First-principles data

compound & symmetry & functional & result \\
\hline
tetragonal HfGeS & #139 & r2SCAN & hafnium 5d occupation number per atom 2.9; germanium 4s occupation number per atom 1.3; band center ε_4s − E$_{F}$ of occupied Ge states -9.72 eV; germanium 4p occupation number per atom 2.9; band center ε_4p − E$_{F}$ of occupied Ge states -4.57 eV; sulfur 3p occupation number per atom 4.6 \\
tetragonal Pb$_{2}$ZrTiO$_{6}$ & #99 & HSE06 & calculated minimum direct band gap 3.94 eV; calculated E$_{gap}$ with SO coupling 3.19 eV; calculated min. direct gap (incl. SOC) 3.65 eV \\
orthorhombic CaPtGa$_{2}$ & #63 & r2SCAN & elastic shear modulus 34.0 GPa; modulus of elasticity in tension 87.6 GPa; Poisson coefficient 0.29; D$_{calc}$ 8.17 g/cm^3; B 60.3 GPa; Ranganathan–Ostoja-Starzewski anisotropy index 1.5 \\
orthorhombic CsAgNpS$_{3}$ & #63 & r2SCAN+rVV10 & net magnetic moment μ 0.50 μB/atom \\
tetragonal YSc$_{3}$Zn$_{4}$ & #123 & r2SCAN & formation energy from the elements -0.39 eV/atom \\
rhombohedral La$_{7}$Br$_{12}$Cl & #148 & r2SCAN+rVV10 & minimum La–Cl interatomic distance 2.76 angstrom; minimum La–Br interatomic distance 3.03 angstrom \\
monoclinic TlTiVF$_{6}$ & #15 & HSE06 & calculated bandgap energy 2.81 eV \\
tetragonal Sc$_{2}$NiIn$_{8}$ & #123 & r2SCAN & C11 120 GPa; C12 41.8 GPa; C13 51.3 GPa; C33 115 GPa; C44 20.1 GPa; C66 30.2 GPa \\
monoclinic K$_{2}$NaCdF$_{6}$ & #14 & r2SCAN & calculated band gap E$_{g}$ of the nonmetallic spin channel 6.58 eV \\
Ga6AlSn & P4/mmm & r2SCAN & ratio of absorption cross-section to particle volume for a small sphere suspended in water at wavelengths of 400 to 700 nm 2.4 μm²/μm³; ratio of absorption cross-section to particle volume for a small sphere suspended in water at wavelengths of 700 to 1350 nm 0.87 μm²/μm³ \\
tetragonal ScMo$_{4}$ & #87 & r2SCAN & bandwidth of hyperbolic dispersion 0.00 eV; interband ε$_{2}$ averaged over 800–2500 nm 51 \\
MgGaCrS4 & Imma & r2SCAN & gallium 4s occupation number per atom 1.0; mean energy of the filled gallium 4s states measured from the valence band edge -6.98 eV; gallium 4p occupation number per atom 1.7; chromium 3d occupation number per atom 4.6; mean energy of the filled chromium 3d states measured from the valence band edge -1.77 eV; sulfur 3p occupation number per atom 4.8 \\
orthorhombic Ca$_{2}$MgMoN$_{4}$ & #31 & r2SCAN & V/N 15.3 Å3/atom \\
K6Co3Br14 & P3 & r2SCAN+U+rVV10 & average K Bader charge 0.85 e; average Co Bader charge 1.09 e; average Br Bader charge -0.60 e \\
orthorhombic SeF$_{4}$ & #19 & r2SCAN+rVV10 & V/N 14.5 Å3/atom \\
monoclinic C$_{30}$H$_{30}$Fe$_{2}$N$_{6}$O$_{11}$ & #5 & r2SCAN+rVV10 & carbon 2p occupation number per atom 2.7; mean energy of the filled carbon 2p states measured from the valence band edge -5.71 eV; oxygen 2p occupation number per atom 4.7; mean energy of the filled oxygen 2p states measured from the valence band edge -3.52 eV \\